According to PBE0-D3(BJ)//ωB97X-D3(BJ), the gas-phase dissociative electron attachment e⁻ + HfCp(OH)3 → HfCp(OH)2⁻ + OH (remark: not checked against measurements) has a minimum energy thermochemically required for the reaction at 0 K of 5.11 eV.